DFT results

## InIr₃Sc₄ (P4/mmm)
DFT (r2SCAN) results
scandium 3d occupation number per atom: 1.9
occupied Sc 3d band centre relative to E_F: -2.77 eV
iridium 5d occupation number per atom: 8.1
occupied Ir 5d band centre relative to E_F: -3.05 eV
indium 5s occupation number per atom: 1.2
occupied In 5s band centre relative to E_F: -6.52 eV